First-principles data

In2AlGaTe3Se in Cm was studied in MS0 (remark: doubtful: it includes the strain energy of another functional's geometry), where its E_mix (ref. In2AlGaSe4 and In2AlGaTe4, both Cm) equals -1.652 meV atom⁻¹.